DFT results

1. orthorhombic BaYCuO₃ (space group No. 62): DFT-r2SCAN density 5.60 g/cc, energy above the convex hull of competing phases 74 meV atom⁻¹, cohesive energy of the solid 5.74 eV/atom
2. orthorhombic NiIrTaTe₂ (space group No. 62): r2SCAN+rVV10 density 11.10 g/cc, energy above the convex hull of competing phases 95 meV atom⁻¹, cohesive energy of the solid 5.57 eV/atom, total DOS at the Fermi energy 0.47 per eV per atom
3. triclinic Ag₃Mn(NO₃)F₆ (space group No. 1): DFT-r2SCAN density 4.93 g/cc, energy above the convex hull of competing phases 9 meV atom⁻¹, cohesive energy of the solid 3.58 eV/atom
4. GeV3OS4 (space group P2/m): r2SCAN+rVV10 density 4.10 g/cc, energy above the convex hull of competing phases 113 meV atom⁻¹, cohesive energy of the solid 5.03 eV/atom, total DOS at the Fermi energy 0.23 per eV per atom
5. La2NiSnS6 (space group P21/c): r2SCAN+rVV10 density 4.94 g/cc, energy above the convex hull of competing phases 69 meV atom⁻¹, cohesive energy of the solid 5.02 eV/atom
6. rhombohedral silicon diiodide (space group No. 148): DFT-r2SCAN density 3.40 g/cc, energy above the convex hull of competing phases 26 meV atom⁻¹, cohesive energy of the solid 2.75 eV/atom
7. trigonal YHfGe₂N₅ (space group No. 156): DFT-r2SCAN density 7.39 g/cc, energy above the convex hull of competing phases 126 meV atom⁻¹, cohesive energy of the solid 5.57 eV/atom
8. SrV2H7 (space group C2/c): DFT-r2SCAN density 3.35 g/cc, energy above the convex hull of competing phases -20 meV atom⁻¹
9. orthorhombic Sr₂LaAlO₅ (space group No. 69): DFT-r2SCAN density 5.42 g/cc, cohesive energy of the solid 6.13 eV/atom
10. Ta3V (space group Pmm2): DFT-r2SCAN density 14.36 g/cc, energy above the convex hull of competing phases 42 meV atom⁻¹, cohesive energy of the solid 7.15 eV/atom, total DOS at the Fermi energy 0.73 per eV per atom
11. Zn3MnVN4 (space group P21): DFT-r2SCAN density 5.46 g/cc, energy above the convex hull of competing phases 95 meV atom⁻¹, cohesive energy of the solid 3.93 eV/atom, total DOS at the Fermi energy 0.19 per eV per atom
12. tetragonal Ta₅Ni₂C₅ (space group No. 139): DFT-r2SCAN density 13.40 g/cc, energy above the convex hull of competing phases 67 meV atom⁻¹, cohesive energy of the solid 7.80 eV/atom, total DOS at the Fermi energy 0.49 per eV per atom
13. monoclinic AuInHfO₅ (space group No. 15): DFT-r2SCAN density 8.73 g/cc, energy above the convex hull of competing phases 60 meV atom⁻¹, cohesive energy of the solid 5.30 eV/atom
14. trigonal Ti₂Ni₃As₄ (space group No. 156): r2SCAN+rVV10 density 6.89 g/cc, cohesive energy of the solid 4.65 eV/atom, total DOS at the Fermi energy 0.712 per eV per atom
15. tetragonal Sn₂O (space group No. 129): r2SCAN+rVV10 density 6.54 g/cc, energy above the convex hull of competing phases 101 meV atom⁻¹, cohesive energy of the solid 4.14 eV/atom, total DOS at the Fermi energy 0.16 per eV per atom
16. TaVWCrAgAl (space group Amm2): DFT-r2SCAN density 10.66 g/cc, energy above the convex hull of competing phases 106 meV atom⁻¹, cohesive energy of the solid 5.15 eV/atom, total DOS at the Fermi energy 0.50 per eV per atom